DFT results

crystal; symmetry; case; functional; remark; suppression of the phonon thermal conductivity at room temperature [%]; increase in inverse thermal conductivity at room temperature [m K/kW]
4H-SiC; P63mc; Sn on C's site, 4H polytype, hexagonal (h) C site, charge +1, 1 unpaired electron, no free-carrier scattering, 1e20 defects/cm³, averaged over directions; HSE06 (partly with r²SCAN force constants) + T-matrix and Boltzmann transport; "the same calculation in r2SCAN missed its lab check on dopants that give free carriers; the defect's scattering is probably a little low; leaves out scattering by the defect's spin or reorientation; rough, as its electronic state depends on the k-points"; 75; 6.2
cubic InAs; F-43m; As vacancy, N_defect = 1e20 cm^-3, charge state +1, free-carrier scattering omitted; r²SCAN + T-matrix and Boltzmann transport; "this method missed its lab check on dopants that give free carriers; the defect's scattering is probably a little low; the host's gap nearly or wholly closes in this functional; a lower structure may have been missed; this charge state may not be the stable one"; 67; 83